| Formula | Symmetry | Case | Functional | Remark | Shortest Fe–Se bond length, q = +2 [Å] | Shortest Fe–Se bond length, q = 0 [Å] | Shortest Fe–Se bond length, q = -2 [Å] |
|---|---|---|---|---|---|---|---|
| 2H-MoSe₂ | #194 | Fe in an interstitial position (Feᵢ) | DD-RSH-CAM | this charge state isn't settled | 2.57 | 2.57 | 2.35 |